Computed values

reduced-density amorphous InGaZnO₄ (ρ = 5.53 g cm⁻³), 12 O atoms (those within 4 Å of the defect) at an O vacancy holding one H (charge -1; as H on metal; the missing O was bonded to 3 In and 1 Zn; nearest metals In at 1.7 Å, Zn at 2.0 Å, In at 2.5 Å, In at 2.7 Å and In at 2.8 Å)
functional: r2SCAN meta-GGA
remark: not checked against measurements; a learned potential made the glass; it may ionize in a larger cell; metals trap two of the electrons, and in HSE06 such forms are almost never as stable as charge +1; without the cell's charged background, about 0.2 eV higher per unit of positive charge
average O 1s XPS binding-energy shift (initial-state approximation, referenced to the same atoms without the defect): -0.19 eV

monoclinic HfO₂, interstitial O (Oᵢ), charge -1, spin 1/2, about C1 symmetry, nucleus: Hf with 7 O at 2.05 to 2.25 Å, 3.17 Å from the atom with the most spin
functional: DD-PBE0 on HSE06 geometries
remark: this charge is never the stable one
local spin population from Voronoi analysis: -0.006 electrons

amorphous multicomponent oxide with In, Ga and Zn cations in a mole ratio of 3:1:2, O atom (bonded to 2 In and 2 Zn; 2.98 Å from the defect) at interstitial H (charge -1; as H on metal; nearest metals Zn at 1.6 Å, In at 2.1 Å, Zn at 2.6 Å, Zn at 2.7 Å and Zn at 3.1 Å)
functional: LAK on r2SCAN geometries
remark: such values missed their lab check; a learned potential made the glass; usually not the lowest form at this charge
C_Q (e²qQ/h) of ¹⁷O: 2.78 MHz

dehydrated amorphous SiO₂ surface exposing strained silicon atoms and bearing 1.4 free OH groups per square nanometer, surface O atom (bonded to Si, and to Si of the adsorbate; 0.9 Å below the adsorbate-free surface's top heavy atom) beside reacted SiHMe3 (split into C3H9Si (on O) and H (on Si)), at a coverage of 0.69/nm²
functional: HSE06 ΔSCF on r2SCAN+rVV10 geometries
remark: its lab check passed, but had no case like this; one small patch, and a learned potential made the glass; the surface is metastable, as it has a lower form; other products may be lower
O 1s XPS binding energy referred to the vacuum level of the surface before adsorption and calibrated to a single measured peak: 537.39 eV
O 1s chemical shift referenced to the substrate's own O 1s line: -0.77 eV

4H-SiC (P6₃mc), F–N defect pair (F_C–Nᵢ), 4H polytype, charge +1, spin 1/2, on the hexagonal site of C, about Cs symmetry, nucleus: Si with 1 N at 1.78 Å and 3 C at 1.86 to 1.87 Å, 1.78 Å from the atom with the most spin
functional: PBEsol on HSE06 geometries
remark: a lower, rearranged state exists; the isotropic part lacks core polarization
isotropic ²⁹Si hyperfine parameter A_iso: 11.0 MHz
²⁹Si anisotropic hyperfine parameter b (with A∥ = a + 2b): 0.45 MHz

Mo(C₂H₅)F₄* → MoF₄* + C₂H₅* on Mo(110)
functional: optB88-vdW//rev-vdW-DF2
remark: the same calculation in rev-vdW-DF2 missed its lab check; DFT didn't follow the whole path
activation barrier relative to the adsorbed reactant: 0.19 eV

beta-Si₃N₄, antisite Si on the N sublattice (SiN), charge +2, spin 1/2, on the N site with 3 Si at a mean 1.73 Å, about C1 symmetry, nucleus: N with 3 Si at 1.71 to 1.74 Å, 2.97 Å from the atom with the most spin
functional: PBEsol on HSE06 geometries
isotropic hyperfine parameter A_iso of ¹⁴N: 10.3 MHz
nitrogen-14 anisotropic hyperfine parameter (A∥ − a)/2: 3.89 MHz
e²Qq/h (¹⁴N): -1.60 MHz
local spin population from Voronoi analysis: 0.077 electrons

decomposition of surface-bound CHCHCHCHCH to surface-bound CHCHCCHCH and hydrogen adatom on Ni(111)
functional: RPBE//rev-vdW-DF2
activation barrier relative to the adsorbed reactant: 0.39 eV

ZrO₂ (polar orthorhombic Pca2₁) doped with Ba on 9.38% of the cation sublattice and charge-balanced by vacancies on 4.69% of O sites, cell relaxed to zero stress, single Zr₂₉Ba₃O₆₁ SQS, all units switched together through Pbcm, oxygen penetrating the cation planes
functional: r2SCAN meta-GGA
remark: the same calculation in r2SCAN+rVV10 missed its lab check; the polar phase is strongly distorted; includes an atom's hop to another site; real films switch at far lower fields
E_c,int from the path's maximum slope, forward direction: 19.5 MV/cm
homogeneous-switching coercive field from the path's steepest slope, backward: 13.6 MV/cm

isolated neutral F–Ta atom pair, lowest-energy electronic solution found, head-on encounter, energy as E_CM
functional: scalar-relativistic r2SCAN
remark: not checked against measurements
minimum internuclear distance at a collision energy of 300 eV: 0.692 Å
minimum internuclear distance at a collision energy of 1000 eV: 0.4921 Å
minimum internuclear distance at a collision energy of 3000 eV: 0.3366 Å

N on O's site in amorphous In-Ga-Zn oxide (In:Ga:Zn = 10:1:1), at an O site originally bonded to Zn at 1.97 Å, In at 2.13 Å, Ga at 2.15 Å, In at 2.21 Å, Fermi level at the conduction band minimum, against ½N2 and ½O2
functional: HISS
remark: a learned potential made the glass; not checked against measurements, and a related check on crystals missed; one site in one model
E_form, charge state +1: 5.78 eV
E_form, charge state -1: 4.40 eV

TiN (Fm-3m), Cl migration by the interstitial mechanism, at rest Cl takes a site of N and pushes that atom out, under 1 bar each of HCl and H2, as if the solution stayed dilute and no compound formed
functional: RPBE + harmonic transition-state theory on rescaled r2SCAN geometries and vibrations
remark: not checked against measurements; the small cell strains the interstitial, raising its energy; the small cell strains the saddle, raising its energy
base-10 logarithm of the permeability in atoms per meter per second at 100 °C: -141.2
base-10 logarithm of the permeability in atoms per meter per second at 400 °C: -70.7
base-10 logarithm of the permeability in atoms per meter per second at 800 °C: -37.9